Calculated properties

1. single indium adatom supported on monolayer PtSe<sub>2</sub> in the 1T phase: PBEsol (remark: the same calculation in r2SCAN+rVV10 missed its lab check on barriers) activation energy for adatom hopping along the easiest direction 0.183 eV
2. gas-phase reaction SiCl<sub>2</sub>F<sub>2</sub> + HF → SiClF<sub>3</sub> + HCl: r2SCAN-D4//ωB97X-D3(BJ) enthalpy change of the reaction at 298 K -57.4 kJ mol⁻¹
3. reaction Ru(dmbd)* → Ru(CH3C(CH)C(CH2)CH3)* + H* on Al/Ru-terminated RuAl(110), dmbd: 2,3-dimethylbutadiene: rev-vdW-DF2 (remark: this method puts whole depositions too far uphill) reaction energy at infinite separation of the adsorbed species -0.17 eV
4. association complex formed by NbI<sub>5</sub> and Al(C<sub>2</sub>H<sub>5</sub>)<sub>3</sub> in the gas phase before they exchange ligands to yield Nb(C<sub>2</sub>H<sub>5</sub>)I<sub>4</sub> and Al(C<sub>2</sub>H<sub>5</sub>)<sub>2</sub>I, total electron spin 0: ωB97X-D3(BJ) Al-I internuclear distance for the bond formed in going from reactants to products 2.83 Å, Mayer bond order (MBO) of the Al–I bond created during the reaction 0.37